Calculated properties

| formula | space group | method | V/N [Å³/atom] |
|---|---|---|---|
| Mn2NbAl | P4/mmm, tetragonal | r²SCAN | 15 |
| BaCdB2O5 | C2, monoclinic | r²SCAN | 14 |
| CuFeSe4 | P2/m, monoclinic | r²SCAN | 20 |
| FeZr2S4 | Cm, monoclinic | r²SCAN | 20 |